LaHf3TaO10 (Cm, #8) / PBE / volume per atom: 14.8 Å^3/atom
Li2MnOSe (P42/mmc, #131) / r²SCAN / maximum spin polarization of the current over all directions: 0.0 % / largest altermagnetic band splitting: 0.00 eV / average AM spin splitting: 0.000 eV / E(lowest non-altermagnetic order) − E(lowest altermagnetic order): -13.0 meV per magnetic atom